First-principles data

GaAl3O6 [No. 148], self-localized hole by DFT-r2SCAN → trapping energy 0.88 eV, energy level above the valence band maximum 2.36 eV, lattice distortion energy 1.48 eV, hopping energy barrier E_hop 0.37 eV